First-principles data

MEAM (force field) predicts that tetragonal MnFe2Ni (I4/mmm) has an incompressibility of 157 GPa.
DFT (LDA) predicts that Al5P3As2 (C2) (remark: doubtful: it includes the strain energy of another functional's geometry) has a formation energy of -0.55 eV per atom.
DFT (r2SCAN) predicts that As substituting for Al in Ti2AlN (P63/mmc) (1 in 8) has an electronic density of states near the Fermi level (within about 0.4 eV) of 0.417 states/eV per atom.
PET-OMAD-S (machine-learned potential) predicts that orthorhombic Hf2TaGe6 (001) (C222) (film thickness 6.9 Å) has a surface energy per unit area of 1.61 J/m2.
DFT (r2SCAN) gives a Fe substitutional on Cr (FeCr) in monoclinic NbWCrN3 (Cm) (1 in every 4 substituted) an electronic density of states near the Fermi level (within about 0.4 eV) of 0.220 states/eV per atom, a spin polarization ratio near the Fermi energy of -49.52 %, a net μ_spin per cell of 0.520 Bohr magnetons and a largest local magnetic moment (spin contribution) of 3.267 Bohr magnetons.
DFT-PBEsol gives orthorhombic Rb2IBrF2 (Cmcm) a harmonic mean of the directional hole effective masses of 1.590 m₀ and an energy of mixing ΔE_mix (reference states: RbIF and RbBrF, both in space group I4/mmm) of -12.37 meV atom⁻¹.
DFT (r2SCAN) predicts that orthorhombic YbAu3 (100) (Pmmn) (film thickness 9.9 Å) (remark: doubtful) has an electronic density of states near the Fermi level (within about 0.2 eV) of 2.632 states/eV per atom.
r2SCAN+rVV10 predicts that neutral B in an interstitial position (B_i) in rhombohedral Fe3Co5 (R-3m) (supercell size: 32 atoms, chemical potential limit: Fe-rich) has an E_form of 1.82 eV.
PET-OMat-S (machine-learned potential) predicts that Mg2Pd3Sn2 (R3m) has a formation energy of -0.64 eV per atom.
hybrid DFT (HSE06) gives trigonal RbCoBiCl6 (11-20) (P312) (film thickness 6.7 Å) (remark: doubtful: the result may have an error that comes from the set-up or the analysis) a largest local magnetic moment (spin contribution) of 2.645 Bohr magnetons.
r2SCAN+D3(BJ) gives a Zn substitutional on Ga (ZnGa) in rhombohedral LaPt4CuGa2 (R-3m) (25% Zn substitution) an electronic density of states near the Fermi level (within about 0.4 eV) of 0.399 states/eV per atom.
DFT-PBEsol gives trigonal MgY2Rh3 (P-3m1) an electronic density of states near the Fermi level (within about 0.4 eV) of 0.352 states/eV per atom.
DFT-PBEsol predicts that a Mo substitutional on Fe (MoFe) in tetragonal ScFeC2 (P4/nmm) (1 in every 8 substituted) has a lattice parameter a of 3.335 angstrom, a c of 7.285 angstrom, a mean distance between the dopant and its 4 nearest neighbours of 2.189 angstrom and a per-atom volume change ΔV/V0 of 2.210 %.
rMS-RPBEl predicts that the (110) surface of V2AuS4 (Imm2) (6.1 Å film) has an electronic density of states near the Fermi level (within about 0.2 eV) of 0.253 states/eV per atom.
AM05 gives B2 IrAl an electronic density of states near the Fermi level (within about 0.4 eV) of 0.371 states/eV per atom.
r2SCAN+rVV10 gives a neutral vacant Sr site (VSr) in monoclinic Sr2HgO2Br2 (C2/m) (simulation box of 28 atoms) a net μ_spin per cell of 2 Bohr magnetons and a largest local magnetic moment (spin contribution) of 0.612 Bohr magnetons.